DFT results

ZrSrO2 (11-20) surface (space group R3m), 7.3 Å film; DFT-PBEsol; E_vac − E_VBM: 2.57 eV
Al4ZnMgO8 (space group F-43m); rSCAN; cell volume per atom: 9.4 Å³ per atom